DFT results

Within r2SCAN, a Zn atom (with a share of the trapped electrons; neighbours O at 1.95, 1.99 and 2.03 Å; nearest metal Ga at 2.47 Å; 1.5 Å from the defect) at an O vacancy holding one H (charge -1; as H on metal; the missing O was bonded to 2 Ga and 1 Zn; nearest metals Zn at 1.5 Å, Ga at 1.7 Å, Ga at 2.1 Å, In at 3.3 Å and In at 3.8 Å) in amorphous InGaZnO4 of low density (5.24 g/cm³) (remark: a learned potential made the glass; metals trap two of the electrons, and in HSE06 such forms are almost never as stable as charge +1) is found to have an excess s-electron population in the atomic sphere over that of the same atom in the absence of the defect of 0.05.
An In atom (with a share of the trapped electrons; neighbours O at 2.12, 2.16, 2.17, 2.20 and 2.47 Å; nearest metal Ga at 2.77 Å; 3.69 Å from the defect) at an O vacancy holding one H (charge -1; as H on metal; the missing O was bonded to 3 In and 1 Ga; nearest metals In at 2.1 Å, Ga at 2.2 Å, In at 2.5 Å, In at 2.7 Å and In at 3.7 Å) in non-crystalline In-Ga oxide of metal composition In:Ga = 3:1 was studied in r2SCAN (remark: a learned potential made the glass; it may ionize in a larger cell; metals trap two of the electrons, and in HSE06 such forms are almost never as stable as charge +1), where its excess s-electron population in the atomic sphere over that of the same atom in the absence of the defect equals 0.05.
An In atom (with a share of the trapped electrons; neighbours O at 2.12, 2.32, 2.37, 2.42 and 2.51 Å; nearest metal In at 2.93 Å; 1.87 Å from the defect) at an O vacancy holding one H (charge -1; as H on metal; the missing O was bonded to 3 In; nearest metals In at 1.7 Å, In at 1.9 Å, In at 2.4 Å, Ga at 3.4 Å and In at 3.4 Å) in non-crystalline In-Ga oxide of metal composition In:Ga = 1:1 was studied in r2SCAN (remark: a learned potential made the glass; metals trap two of the electrons, and in HSE06 such forms are almost never as stable as charge +1), where its excess s-electron population in the atomic sphere over that of the same atom in the absence of the defect equals 0.15.
Within r2SCAN, an In atom (with a share of the trapped electrons; neighbours O at 2.10, 2.18, 2.21 and 2.37 Å; nearest metal Ga at 3.13 Å; 1.67 Å from the defect) at an O vacancy (charge 0; the missing O was bonded to 2 In, 1 Ga and 1 Zn; nearest metals In at 1.7 Å, Zn at 1.9 Å, In at 2.5 Å, Ga at 2.6 Å and Zn at 3.5 Å) in amorphous InGaZnO_x (In/Ga/Zn molar ratio 4/2/3) (remark: a learned potential made the glass; it may ionize in a larger cell) is found to have an excess s-electron population in the atomic sphere over that of the same atom in the absence of the defect of 0.12.